Simulation summary

Compound  Symmetry  System  Theory  Theoretical E_g^dir − E_g (with SOC) [eV]
Ge₂NiSe₄  P2/m  gap: HSE06, wavelength: 1550, thickness: 500  HSE06 (with PBE's spin-orbit coupling added)  0.58
PtAs₂ (platinum diarsenide)  Pa3̄  gap: HSE06, wavelength: 589, thickness: 500  HSE06 (with PBE's spin-orbit coupling added)  0.73